| formula | case | theory | remark | result |
|---|---|---|---|---|
| attack of two HF molecules in water that cleaves the Si–O bond of Si(OSiH3)3-OSiH3 (a molecular model of SiO2) | 3 extra explicit H2O, [preassociated etchant] = 1 M, associative mechanism | ωB97M-V/C-PCM//B3LYP-D4 | this method missed its lab check | Gibbs free energy barrier at 25 °C (largest rise from the reactants or any preceding minimum) 77.7 kJ/mol; log10 of the Eyring rate constant per bond (s⁻¹) at 25 °C and 1 M preassociated etchant -0.8 |
| amorphous Ga2O3 | O atom (neighbours Ga at 1.81 Å (which has 4 O), Ga at 1.86 Å (5 O), Ga at 2.08 Å (4 O); 2.18 Å from the defect) at an O vacancy (charge 0; the missing O was bonded to 3 Ga; nearest metals Ga at 1.4 Å, Ga at 1.7 Å, Ga at 2.3 Å, Ga at 3.0 Å and Ga at 3.6 Å) | LAK ΔSCF on r2SCAN geometries | not checked against measurements; a learned potential made the glass | O 1s core-level binding energy shift relative to the O average in the defect-free film -0.35 eV |